Computed values

compound, space group, method, formation energy [eV/atom]
Al1 Co4 Fe3, #229, r²SCAN, -0.3